Q: What does HSE06 hybrid DFT give for an Al_Ge center in rhombohedral NiIn₂GeO₆ (space group R3) (1 of 4 replaced)?
A: The calculated largest energy gap near the Fermi level is 2.669 eV, the calculated E_gap (HOMO-LUMO) is 0.000 eV, the cell spin magnetic moment is 7 μ_B and the maximum spin magnetic moment on a single atom is 1.743 μ_B.

Task: estimate the r2SCAN meta-GGA result for a (110)-oriented film of CV₂ (around 7 angstroms thick, outermost vanadium swapped out for molybdenum).
Answer: workfunction 3.4 eV

Task: estimate the optPBE-vdW result for an orthorhombic Fr-Pb-Bi compound FrPbBi(010) slab (space group Imm2) (film thickness 10.8 Å).
Answer: calculated lowest direct bandgap 0.305 eV

Q: What does r2SCAN meta-GGA give for the (001) surface of MgScZn3 (space group Cmcm) (6.5 Å film)?
A: The workfunction is 4.2 eV.

Task: estimate the GLLB-SC result for a monoclinic ordered Ga₀.₄Al₀.₆P(100) slab (space group C2) (film thickness 4.3 Å).
Answer: calculated lowest direct bandgap 2.260 eV

Task: estimate the r2SCAN meta-GGA result for Ag substituting for Au in Au2Sn3 (space group R-3c) (1 in 12).
Answer: substitution energy E_sub 0.7 eV

Task: estimate the r2SCAN meta-GGA result for monoclinic Ni-Cu-Au-Al compound Ni₄CuAuAl₁₀ (space group C2).
Answer: mean atomic volume 14 Å^3/atom

Q: What does HSE06 hybrid DFT give for hexagonal In₃As₂Sb (space group P6₃mc)?
A: The calculated E_gap (HOMO-LUMO) is 0.170 eV.

Task: estimate the HSE06 hybrid DFT result for a neutral Al vacancy in Nb2Al (space group I4/mcm) (24-atom cell).
Answer: density of states within about 0.4 eV of the Fermi energy 0.588 states/eV per atom

Task: estimate the DFT (PBEsol) result for a B35 FeGe(101̄1) slab (film thickness 4.8 Å).
Answer: density of states within about 0.2 eV of the Fermi energy 0.646 states/eV per atom, spin polarisation in the vicinity of the Fermi level -15.45 % and maximum spin magnetic moment on a single atom 1.952 μ_B

Q: What does DFT-LDA give for a neutral S vacancy (site 1 of 5) in Sn2Pt2S7Te (space group Cm) (24-atom cell)?
A: The calculated E_gap (HOMO-LUMO) is 0.168 eV.

Q: What does HSE06 hybrid DFT give for a monoclinic Rb₂TcBr₂I₄(001) slab (space group C2/m) (film thickness 12.6 Å)?
A: The workfunction is 5.7 eV.

Task: estimate the HSE06+D3(BJ) result for a S_Se⁰ center (site 2 of 5) in monoclinic ordered W₀.₆Mo₀.₄SSe (space group Cm) (30-atom supercell).
Answer: calculated largest energy gap near the Fermi level 1.508 eV and calculated E_gap (HOMO-LUMO) 1.508 eV

Task: estimate the r2SCAN+rVV10 result for the (010) surface of HfTiMo2N4 (space group C2/m) (4.3 Å film).
Answer: density of states within about 0.2 eV of the Fermi energy 0.563 states/eV per atom

Task: estimate the rVV10 result for the (010) surface of orthorhombic PuCoC₂ (plutonium cobalt carbide) (space group Amm2) (film thickness 11.2 Å) (remark: doubtful).
Answer: workfunction 4.1 eV

Task: estimate the r2SCAN+SOC result for a Mo_Nb center in tetragonal Nb-Pd-Zn compound NbPd₃Zn₂ (space group P4/mmm) (1 of 4 replaced).
Answer: density of states within about 0.4 eV of the Fermi energy 0.404 states/eV per atom

Q: What does r2SCAN meta-GGA give for a neutral In vacancy (5-fold site) in Sr2CaPd4In3 (space group P-4m2) (30-atom cell)?
A: The mean radial shift ⟨Δr⟩ of the defect's first neighbours (negative if inward) is -0.699 angstrom and the largest atomic shift in the host crystal is 1.528 angstrom.

Task: estimate the DFT (PBEsol) result for rhombohedral SnSTe (space group R3m).
Answer: density of states within about 0.4 eV of the Fermi energy 0.370 states/eV per atom

Q: What does r2SCAN meta-GGA give for a Pt_V center in bcc V (12.5% Pt-doped)?
A: The cell parameter a is 2.988 angstrom, the average distance from the dopant site to its 8 nearest neighbors is 2.588 angstrom and the relative change in mean atomic volume is 0.504 %.

Q: What does optB86b-vdW give for orthorhombic GeSeTe (space group I2₁2₁2₁)?
A: The electron effective mass m* is 0.29 mₑ.

Task: estimate the DFT (PBEsol) result for tetragonal Ag-Al compound Ag₄Al₃ (space group I4/mmm).
Answer: mean atomic volume 16 Å^3/atom

Q: What does DSH give for YWN3 (space group Pmc21)?
A: The calculated largest energy gap near the Fermi level is 2.693 eV and the calculated E_gap (HOMO-LUMO) is 2.693 eV.

Task: estimate the r2SCAN meta-GGA result for an As_Ni⁰ center in tetragonal CaNi₂SiAs (space group I4mm) (vs. pure elements, 25 atoms/cell).
Answer: defect formation energy 2.1 eV

Task: estimate the r2SCAN meta-GGA result for monoclinic BeAg₂SiTe₂Se₂ (space group C2).
Answer: mean atomic volume 25 Å^3/atom

Task: estimate the vdW-DF3-opt2 result for rhombohedral La-Pt-Al compound La₂PtAl (space group R3m).
Answer: density of states within about 0.4 eV of the Fermi energy 0.787 states/eV per atom

Q: What does HSE03 give for a hexagonal V-Ni-Ga compound VNiGa(112̄0) slab (space group P6̄m2) (film thickness 4.1 Å) (remark: doubtful: it includes the strain energy of another functional's geometry)?
A: The surface energy per unit area is 1.9 J/m^2.

Task: estimate the r2SCAN meta-GGA result for Cu substituting for Mn in Mn2Rh3Sb (space group P-3m1) (1 in 12) (remark: doubtful: it includes the strain energy of another functional's geometry).
Answer: substitution energy E_sub 0.9 eV

Task: estimate the DFT-LDA result for orthorhombic NiPS (space group Pca2₁) (remark: doubtful: it includes the strain energy of another functional's geometry).
Answer: formation energy per atom -0.5 eV per atom

Q: What does r2SCAN meta-GGA give for orthorhombic ordered RhMo₀.₅W₀.₅O₅ (space group Pmm2)?
A: The density of states within about 0.4 eV of the Fermi energy is 0.279 states/eV per atom, the spin polarisation in the vicinity of the Fermi level is 16.02 % and the maximum spin magnetic moment on a single atom is 0.318 μ_B.

Task: estimate the r2SCAN+SOC result for a Bi_W center (site 3 of 3) in tetragonal HfW₃N₂ (hafnium tungsten nitride) (space group P4mm) (8.33% Bi-doped).
Answer: density of states within about 0.4 eV of the Fermi energy 0.302 states/eV per atom

Q: What does HSE06 hybrid DFT give for a V_S⁰ center in rhombohedral BaHfS₃ (barium hafnium sulfide) (space group R3̄c) (vs. pure elements, 30 atoms/cell) (remark: doubtful: it includes the strain energy of another functional's geometry)?
A: The defect formation energy is 3.8 eV.

Task: estimate the AM05 result for a Pbᵢ⁰ center in triclinic Pb₇S₅Se₂ (space group P1̄) (vs. pure elements, 28 atoms/cell) (remark: doubtful: it includes the strain energy of another functional's geometry).
Answer: defect formation energy 2.2 eV